Compound	Space group	System	Method	Remark	Energy of substitution [eV]
Sc5Si3	P63/mcm	Hf at the Sc position (8-fold site), 1 out of 30	MS1	doubtful: it includes the strain energy of another functional's geometry	0.3
Rh3Ga4	R-3m	Ir at the Rh position (14-fold site), 1 out of 12	LDA	doubtful: it includes the strain energy of another functional's geometry	0.6